GGA-PBEsol predicts that the (11-20) rhombohedral CrZnTe2 surface [R-3m, #166] (3.9 Å thick film) (remark: not the ground state) has a magnetic moment of 1.0 μB/atom.